Simulation summary

Task: estimate the PBEsol result for monoclinic FeLi2Br5 in Cm.
Answer: Fe-site bond length averaged over the 5 nearest neighbours 2.457 Å